Computed values

r2SCAN gives diffusion of the interstitial O along the (112)[1-10] symmetric tilt grain boundary in C11b WSi2 (remark: not checked against measurements; some host atoms leave their sites in the lowest form) an E<sub>seg</sub> relative to the same defect in bulk WSi<sub>2</sub> (negative = bound) of -2.04 eV.